Calculated properties

Task: estimate the MACE-MPA-0+D3(BJ) (machine-learned potential) result for Hf2Sn3S10 [P-3m1] (+3.6% shear strain between [11-20] and [0001]).
Answer: energy relative to the unstrained cell 1.050 meV/atom and shear stress 0.426 GPa

Q: What does mTASK give for Ag2InGaO4 [P-3m1] (remark: doubtful)?
A: The hole mass (harmonic mean over directions) is 1.159 m_e.

Task: estimate the GGA-PBEsol result for PtSnSe [Pca21] (remark: doubtful: the gap is so narrow that the bands may be inverted).
Answer: electron effective mass 0.15 electron masses

Task: estimate the SevenNet-0 (machine-learned potential) result for BaSrTa2N2O4 [I4mm].
Answer: volume 14.0 Å³ per atom

Task: estimate the TM result for ZnAl2B6 [P6/mmm].
Answer: volume 8.5 Å³ per atom

Q: What does PET-OMat-S (machine-learned potential) give for Mo2Co2PtNi [P4/mmm] (remark: without LO-TO splitting)?
A: The highest zone-center phonon is 248 cm⁻¹.

Q: What does PET-OMAD-S (machine-learned potential) give for KIrTe2 [P-3m1]?
A: The shear modulus (Hill average) is 26.81 GPa, the Young's modulus (Hill average) is 67.96 GPa, the elastic constant C11 is 107.3 GPa, the elastic constant C12 is 38.62 GPa, the elastic constant C13 is 27.44 GPa and the elastic constant C33 is 59.36 GPa.

Q: What does HSE give for ScHfAl [P4/nmm] (on the lattice of ScHfSn)?
A: The theoretical band gap is 0.00 eV.

Q: What does MACE-MPA-0 (machine-learned potential) give for Na3TeF [Pm-3m] (-0.8% biaxial strain in the (001) plane) (remark: without LO-TO splitting)?
A: The highest zone-center phonon is 234 cm⁻¹.

Task: estimate the GGA-PBEsol result for KTiF5 [Immm].
Answer: elastic Debye temperature 285.5 K

Task: estimate the GGA-PBEsol result for Sn3GeO8 [P-4m2].
Answer: formation energy -1.63 eV per atom

Q: What does GFN1-xTB (tight binding) give for AsGa3N4 [R3m]?
A: The volume is 13.3 Å³ per atom.